When MnCs$_{2}$F$_{2}$Cl$_{4}$ (I4/mmm) is calculated with PBEsol+U, the theoretical band gap is 0.43 eV.

When NaKH$_{4}$N$_{2}$ (Pm) is calculated with DFT (PBEsol), the ΔH$_{f}$ is -0.37 eV atom⁻¹.

When Na$_{2}$K$_{2}$SeTe (P4mm) is calculated with DFT-LDA, the theoretical direct gap E$_{g}$,dir is 1.873 eV.

We ran DFT (r2SCAN) on ZrAgZn2 (Fm-3m) and found that its electron-phonon coupling strength λ is 0.527 and its electron mean free path (EMFP) at room temperature is 5.463 nm.

We ran AM05 on PdCaO$_{3}$ (R$\bar{3}$) (remark: doubtful: it includes the strain energy of another functional's geometry) and found that its ΔH$_{f}$ is -1.42 eV atom⁻¹.

When TiO$_{2}$ (titania) (Pna2$_{1}$) (-2% uniaxial strain parallel to [010]) is calculated with HISS, the theoretical band gap is 5.75 eV. In experiments on unstrained TiO2 (phase not stated), the band gap is 3.0 eV (bulk).

When HgGa4P4S (R3m) is calculated with DFT (r2SCAN), the theoretical band gap is 1.62 eV.

We ran DFT-LDA on ordered Hf$_{0.5}$Zr$_{0.5}$O$_{2}$ (P$\bar{4}$m2) (5 GPa) and found that its V/N is 10.5 Å³ per atom.

We ran DFT (r2SCAN) on AlYPAs (Cc) and found that its theoretical direct gap E$_{g}$,dir is 0.274 eV.

When Ca$_{4}$AsTe$_{2}$Cl (I4/mmm) (at the lattice parameters of Ca$_{4}$SbTe$_{2}$Cl) is calculated with BLYP, the theoretical band gap is 1.67 eV.

When LiRuO$_{3}$ (Pmmm) is calculated with PBEsol+DMFT, the largest persistent d-electron local moment in the paramagnet is 0.964 μB, the largest instantaneous d-electron local moment is 1.880 μB and the m*/m$_{band}$ is 2.337.

We ran MS-B86bl on CuPtLa$_{2}$N (P4/mmm) and found that its ΔH$_{f}$ is -0.77 eV atom⁻¹.

We ran vdW-DF-C09 on Li4AgI5 (R3m) and found that its softest optical mode frequency at q = 0 (negative if unstable) is 14.10 cm⁻¹.

We ran DFT (PBEsol) on Al$_{2}$CuW (P4/mmm) (remark: without LO-TO splitting) and found that its highest optical phonon frequency at Γ is 375 cm⁻¹.

We ran PET-MAD-S 1.6 (machine-learned potential) on NiAs-type titanium monoselenide (remark: without LO-TO splitting) and found that its highest optical phonon frequency at Γ is 289 cm⁻¹.

When Mg2CdZn2S5 (I-4m2) is calculated with DFT (PBEsol), the hole conductivity effective mass (directional harmonic mean) is 0.547 m0, the polycrystalline shear modulus in the Voigt-Reuss-Hill approximation is 22.87 GPa, the Hill Young's modulus E$_{H}$ is 61.51 GPa, the elastic stiffness constant C$_{11}$ is 104.7 GPa and the elastic stiffness constant C$_{12}$ is 34.85 GPa.

When ZnCuAgSr (R3m) is calculated with DFT (r2SCAN), the V/N is 22.4 Å³ per atom.

When GaHg$_{2}$CuTe$_{4}$ (I$\bar{4}$) is calculated with PET-OMat-S (machine-learned potential), the polycrystalline shear modulus in the Voigt-Reuss-Hill approximation is 17.65 GPa, the Hill Young's modulus E$_{H}$ is 46.12 GPa, the elastic stiffness constant C$_{11}$ is 54.52 GPa, the elastic stiffness constant C$_{12}$ is 34.17 GPa, the elastic stiffness constant C$_{13}$ is 31.80 GPa and the elastic stiffness constant C$_{33}$ is 52.87 GPa.

When CdMg$_{2}$O$_{3}$ (P$\bar{3}$m1) (-0.8% (10$\bar{1}$0) biaxial strain) is calculated with revM11, the theoretical direct gap E$_{g}$,dir is 9.760 eV.

When RhKF$_{6}$ (R$\bar{3}$) is calculated with DFT (PBEsol), the softest optical mode frequency at q = 0 (negative if unstable) is 42.19 cm⁻¹.

When PtCuTiMg (F$\bar{4}$3m) is calculated with DFT-LDA (remark: doubtful: it includes the strain energy of another functional's geometry), the ΔH$_{f}$ is -0.52 eV atom⁻¹.

When ZrSrTeO$_{6}$ (P312) is calculated with MACE-MPA-0 (machine-learned potential), the ΔH$_{f}$ is -2.50 eV atom⁻¹.

When BiScO$_{3}$ (Cc) (+3% (001) biaxial strain) is calculated with PBE0, the theoretical direct gap E$_{g}$,dir is 5.056 eV, the energy relative to the unstrained structure is 12.20 meV per atom and the average in-plane stress (tensile positive) is 4.548 GPa.

We ran DFT (PBEsol) on Al$_{2}$Si$_{2}$O$_{7}$ (C2/m) and found that its bulk modulus is 200 GPa.

We ran hybrid DFT (HSE06) on K$_{3}$ClBr$_{2}$ (P$\bar{3}$m1) (1 GPa) and found that its theoretical direct gap E$_{g}$,dir is 5.875 eV.

We ran DFT (r2SCAN) on beta-MoB2 (R-3m) (at 5 GPa) (remark: without LO-TO splitting) and found that its highest optical phonon frequency at Γ is 937 cm⁻¹.

We ran DFT (r2SCAN) on GaAlP2 (P2/m) and found that its transverse sound velocity v$_{t}$ of the polycrystalline aggregate is 4.066 km s⁻¹ and its Debye temperature from elastic wave velocities is 488.3 K.

When ThBaRb$_{2}$Te$_{4}$ (P2/m) is calculated with DFT (r2SCAN) (remark: without LO-TO splitting), the highest optical phonon frequency at Γ is 133 cm⁻¹.

When CoLuH$_{6}$ (R$\bar{3}$m) (+0.75% (0001) biaxial strain) is calculated with hybrid DFT (HSE06), the theoretical direct gap E$_{g}$,dir is 3.375 eV.

We ran DFT (r2SCAN) on NiAuIrTa (I$\bar{4}$m2) and found that its ΔH$_{f}$ is -0.30 eV atom⁻¹.

We ran DFT-LDA on CdRbP (P$\bar{6}$m2) (remark: without LO-TO splitting) and found that its highest optical phonon frequency at Γ is 301 cm⁻¹.

We ran B3LYP on rock-salt lead(II) selenide (Fm$\bar{3}$m) and found that its theoretical band gap is 1.12 eV. Experimentally, it has a band gap of 0.27 eV (cubic, 300 K).